Computed values

Formula, Symmetry, Case, Theory, Remark, Result
Sc2Ir4SnGe, "P4/mmm, No. 123", 1 + 1 superlattice, r²SCAN, -, calculated band gap E_g 0.0 eV
Ge4SPoTe2, Fmm2, -, r²SCAN, -, formation enthalpy 0.0 eV/atom
HfTaSi, "Ima2, No. 46", -, TM, doubtful: it includes the strain energy of another functional's geometry, formation enthalpy -0.8 eV/atom
WMoRh2, P4/mmm, -, LDA, -, average DOS within approximately ±0.4 eV of the Fermi level 0.616 states/eV per atom
NbAlCo4, "F-43m, No. 216", 1 + 1 superlattice, PET-OMat-S (machine-learned potential), -, Debye temperature from elastic constants 431.1 K
CuPtCo2O4, "P2/m, No. 10", 1 + 1 superlattice, r²SCAN, -, V/N 10 A^3/atom
RbGdSeS, "P2/m, No. 10", -, r²SCAN, doubtful: it includes the strain energy of another functional's geometry, formation enthalpy -2.0 eV/atom
GaAlSeS, -, "sheet, two layers, parallel, Se over S", PBEsol+D3(BJ), doubtful, ionization potential 5.0 eV
Zr2Co2Pd, "Immm, No. 71", -, PET-OMat-S (machine-learned potential), -, Debye temperature from elastic constants 267.3 K
SiGe, "P21, No. 4", 2 + 2 superlattice, Tersoff (force field), -, V/N 20 A^3/atom
Al4Se3STe2, "Cm, No. 8", -, GGA-PBEsol, -, formation enthalpy -0.7 eV/atom
InAl2NP2, "P3m1, No. 156", -, GGA-PBEsol, -, R(589 nm) 28.41 %; index of refraction n for 589 nm light 3.254; imaginary part of the refractive index at 589 nm 0.292; index of refraction n for 193 nm light 1.753; imaginary part of the refractive index at 193 nm 2.642